Simulation summary

When Ba6As3P (P2_1/c) is calculated with r2SCAN+rVV10 shifted to the HSE06 gap, the refractive index at 589 nm (at 9° from a) is 3.43, the refractive index at 589 nm (nearly perpendicular to the ab plane) is 3.57 and the refractive index at 589 nm (along b) is 3.74.

We ran r2SCAN+rVV10 shifted to the HSE06 gap on Rb2YPuTe4 (P2/m) and found that its refractive index at 589 nm (nearly perpendicular to the ab plane) is 2.40, its refractive index at 589 nm (along b) is 2.66 and its refractive index at 589 nm (at 4° from a) is 2.70.

When Eu2Mn(BO3)2 (C2/m) is calculated with r2SCAN+U shifted to the HSE06 gap, the refractive index at 589 nm (along b) is 2.02, the refractive index at 589 nm (along c) is 2.02 and the refractive index at 589 nm (perpendicular to the bc plane) is 2.15.

We ran r2SCAN+U shifted to the HSE06 gap on Fe2O(BO3) (Pmc2_1) and found that its refractive index at 589 nm (along a) is 1.43, its refractive index at 589 nm (along b) is 2.18 and its refractive index at 589 nm (along c) is 1.95.